DFT results

Calculations on Mn substituting for Al at the Σ7 (321)[-111] symmetric tilt grain boundary in CsCl-type NiAl (substituting on the most open Al site, one solute atom per 0.92 nm²) with r2SCAN (remark: not checked against measurements) yield a solute segregation energy, referenced to a substitutional site in bulk NiAl (negative values favour segregation) of -0.22 eV.
With rev-vdW-DF2, we obtain for Cu substituting for Ni at the coincidence interface of NiAl(110) with two sheets of graphene (one solute atom per 1.04 nm², matched at 9:20 surface cells, rotated by 30°, graphene strained by 0.8% and -1.2%) (remark: not checked against measurements; an idealized interface, with no sites tried inside the graphene) a segregation energy at the most stable site, relative to a substitutional site in bulk NiAl (negative = favorable segregation) of -0.38 eV.
Calculations on Cu substituting for Al at the coincidence interface of NiAl(110) with Ta-terminated WC-type TaN(0001) (substituting on the most compressed Al site, one solute atom per 1.51 nm², matched at 13:20 surface cells, rotated by 16.1°, TaN strained by 1.5% and -0.6%) with r2SCAN (remark: not checked against measurements; an idealized interface, with no sites tried inside the TaN) yield a solute segregation energy, referenced to a substitutional site in bulk NiAl (negative values favour segregation) of -0.32 eV.